DFT results

Within r2SCAN, Bi<sub>3</sub>InS<sub>6</sub> in P2<sub>1</sub>/m is found to have a mean atomic volume of 26.8 Å^3/atom.
Within r2SCAN, Cu<sub>16</sub>RuMo<sub>7</sub>O<sub>32</sub> in P1 is found to have a mean atomic volume of 12.9 Å^3/atom.
Within HSE06, AgGeSiP<sub>3</sub> in Cc is found to have a mean atomic volume of 20.1 Å^3/atom.
Within r2SCAN+rVV10, Ti<sub>4</sub>In<sub>2</sub>CO in P-3m1 is found to have a mean atomic volume of 14.5 Å^3/atom.
Within r2SCAN, LuInO<sub>3</sub> in P6<sub>3</sub>cm is found to have a mean atomic volume of 13.5 Å^3/atom.
MgS<sub>2</sub> in Pa-3 was studied in r2SCAN, where its mean atomic volume equals 18.9 Å^3/atom.
CdGa4Sb4S in R3m was studied in r2SCAN, where its mean atomic volume equals 28.2 Å^3/atom.
Ca<sub>23</sub>ZnHf<sub>4</sub>O<sub>32</sub> in Amm2 was studied in r2SCAN0, where its mean atomic volume equals 14.2 Å^3/atom.